- *CCHCHCCCHO → *CCHCHCCCO + *H over Mo(111): rev-vdW-DF2 (remark: this method missed its lab check) activation barrier from the adsorbed reactant 0.61 eV
- decomposition of chemisorbed or physisorbed AlCl3 to surface-bound AlCl2 and Cl on Al/Ir-terminated IrAl(110): optB88-vdW//rev-vdW-DF2 (remark: the same calculation in rev-vdW-DF2 missed its lab check; the saddle is mainly another motion than the bond's breaking) activation barrier from the adsorbed reactant 0.32 eV, energy of the transition state relative to the gas-phase reactant -1.75 eV
- elementary step *NH → *H + *N on the Co/Si-terminated (100) surface of CoSi: r2SCAN+rVV10//rev-vdW-DF2 (remark: the same calculation in rev-vdW-DF2 missed its lab check; the slab's lower magnetic state isn't used) activation barrier from the adsorbed reactant 1.45 eV
- OH(a) → H(a) + O(a) on the (0001) face of ruthenium precovered with oxygen at 7.9 atoms/nm², 1.02 nm² cell: optB88-vdW//rev-vdW-DF2 (remark: the same calculation in rev-vdW-DF2 missed its lab check on clean surfaces' barriers) activation barrier from the adsorbed reactant 1.31 eV, reverse activation barrier from the separately adsorbed products 1.15 eV, energy of the transition state less that on the clean surface, both relative to the gas 0.89 eV
- the reaction AlH2(N(CH3)2)* → AlH(N(CH3)2)* + H* on Al/Co-terminated CoAl(110): rev-vdW-DF2 (remark: this method missed its lab check) activation barrier from the adsorbed reactant 0.01 eV, energy of the transition state relative to the gas-phase reactant -3.54 eV
- reaction Al(N(CH3)2)2(Cp)* → Al(N(CH3)2)2* + (Cp)* on Al-terminated γ-TiAl(110): optB88-vdW//rev-vdW-DF2 (remark: the same calculation in rev-vdW-DF2 missed its lab check) activation barrier from the adsorbed reactant 0.28 eV, energy of the transition state relative to the gas-phase reactant -2.39 eV
- dissociation step C2_ads → 2 C_ads on Ir(111): RPBE//rev-vdW-DF2 activation barrier from the adsorbed reactant 0.97 eV
- reaction Ti(CH3CH(CH3)O)2* → Ti(CH3CH(CH3)O)(CH3C(CH3)O)* + H* on Si-terminated C49-TiSi2(021) (axes a < c < b): RPBE//rev-vdW-DF2 (remark: the surface itself rearranges; the barrier may be too low, as DFT didn't follow the whole path; the saddle is mainly another motion than the bond's breaking) activation barrier from the adsorbed reactant 1.41 eV
- elementary step CCCC* + * → CCC* + C* on Rh(211): RPBE//rev-vdW-DF2 activation barrier from the adsorbed reactant 1.14 eV
- the reaction CH3CH(CH3)NCHCHNC(CH2)CH3* → CH3CH(CH3)NCHCHNC(CH)CH3* + H* on Al/Ni-terminated NiAl(110): rev-vdW-DF2 (remark: this method missed its lab check) activation barrier from the adsorbed reactant 0.55 eV, energy of the transition state relative to the gas-phase reactant -1.98 eV
- SiHOCH(CH2N(CH3)2)(CH3)* dissociation to SiH* + dmap* over NiSi(111) (Ni/Si termination), dmap: 1-dimethylamino-2-propoxide: RPBE//rev-vdW-DF2 (remark: the surface itself rearranges; the saddle has no imaginary mode on a rigid slab; the barrier may be too low, as DFT didn't follow the whole path) activation barrier from the adsorbed reactant 0.03 eV
- CH2NH2(a) → CHNH2(a) + H(a) on the Al-terminated (001) face of θ-CuAl2: r2SCAN+rVV10//rev-vdW-DF2 (remark: the same calculation in rev-vdW-DF2 missed its lab check) activation barrier from the adsorbed reactant 1.39 eV
- SiCl3I(ads) → SiCl3(ads) + I(ads) on Si-terminated NbSi2(10-12): optB88-vdW//rev-vdW-DF2 (remark: the same calculation in rev-vdW-DF2 missed its lab check) activation barrier from the adsorbed reactant 0.23 eV, energy of the transition state relative to the gas-phase reactant -0.40 eV
- SiH2Cl(ads) → SiHCl(ads) + H(ads) on Si-terminated Mo3Si(110): r2SCAN+rVV10//rev-vdW-DF2 (remark: the same calculation in rev-vdW-DF2 missed its lab check) activation barrier from the adsorbed reactant 0.02 eV
- cyclo[CCHCHCHCHCH]_ads → cyclo[CCHCHCCHCH]_ads + H_ads at the tungsten (110) surface: rev-vdW-DF2 (remark: this method missed its lab check) activation barrier from the adsorbed reactant 0.90 eV
- the reaction MoO2Br* → MoO2* + Br* on Si-terminated hexagonal MoSi2(10-11): rev-vdW-DF2 (remark: this method missed its lab check) activation barrier from the adsorbed reactant 0.58 eV
- cyclo[C(CH2CH3)(SiI2)CHCHCHCH](ads) → cyclo[C(CH2CH3)(SiI)CHCHCHCH](ads) + I(ads) over Si-terminated NiSi2 (111): RPBE//rev-vdW-DF2 activation barrier from the adsorbed reactant 0.48 eV
- the reaction AlHCl2* → AlHCl* + Cl* on Al-terminated Al3Ta(110): rev-vdW-DF2 (remark: this method missed its lab check; the top lies below the separated reactants or products) activation barrier from the adsorbed reactant 0.55 eV, energy of the transition state relative to the gas-phase reactant -1.63 eV
- reaction W(N(CH3)2)* → W(CH3NCH2)* + H* on Si-terminated tetragonal WSi2(112): rev-vdW-DF2 (remark: this method missed its lab check; the barrier may be too low, as DFT didn't follow the whole path) activation barrier from the adsorbed reactant 0.88 eV
- CH2_ad → CH_ad + H_ad on IrSi (011) (Si-terminated, axes b < a < c): rev-vdW-DF2 (remark: this method missed its lab check) activation barrier from the adsorbed reactant 1.20 eV
- the reaction Mo(NH2)I3* → Mo(NH2)I2* + I* on Mo/N-terminated β-Mo2N(001): optB88-vdW//rev-vdW-DF2 (remark: the same calculation in rev-vdW-DF2 missed its lab check; the program warned about an electronic state; close to its periodic image, so may depend on the cell's size; further bonds break past the saddle) activation barrier from the adsorbed reactant 0.23 eV
- Al(C2H5)F2(ads) → Al(C2H5)F(ads) + F(ads) on Al-terminated Al3Ti(110): optB88-vdW//rev-vdW-DF2 (remark: the same calculation in rev-vdW-DF2 missed its lab check) activation barrier from the adsorbed reactant 0.60 eV, energy of the transition state relative to the gas-phase reactant -1.35 eV
- SiCl2I(ads) → SiClI(ads) + Cl(ads) on Si-terminated CoSi2(111): rev-vdW-DF2 (remark: this method missed its lab check) activation barrier from the adsorbed reactant 0.31 eV
- reaction TiCp(NH)Cl3* → TiCp(NH)Cl2* + Cl* on N/Ti-terminated TiN(100): optB88-vdW//rev-vdW-DF2 (remark: the same calculation in rev-vdW-DF2 missed its lab check) activation barrier from the adsorbed reactant 0.50 eV